## amorphous phase of In-Ga-Zn-O with 2:3:1 cation stoichiometry, 102 O atoms, non-defective cell, melt-quench realization 5
r2SCAN meta-GGA results
remark: not checked against measurements; a learned potential made the glass
initial-state σ(ΔE_B) of O 1s across atoms: 0.38 eV
lowest initial-state O 1s BE shift relative to the site average: -1.00 eV
largest upward shift of the O 1s core-level binding energy from its site-averaged value (initial-state model): 1.01 eV

## amorphous In-Ga-Zn oxide (In:Ga:Zn = 1:1:4), 84 O atoms, defect-free, quenched sample 6
r2SCAN meta-GGA results
remark: not checked against measurements; a learned potential made the glass
initial-state σ(ΔE_B) of O 1s across atoms: 0.30 eV
lowest initial-state O 1s BE shift relative to the site average: -0.67 eV
largest upward shift of the O 1s core-level binding energy from its site-averaged value (initial-state model): 0.64 eV